Compound; Case; Functional; Remark; Activation energy of the defect diffusion coefficient, charge +1, 100–400 °C [eV]; Arrhenius pre-exponential of the diffusivity as log10(D0 in cm²/s), q = +1, T = 100–400 °C
interstitial H in loosely packed, low-density amorphous InGaZnO4 (4.75 g/cm³); 168-atom sample no. 4; HSE06 + transition-state theory with r2SCAN prefactors; "a learned potential made the glass; the activation energy is too high, to judge by measurements"; 1.37; -1.4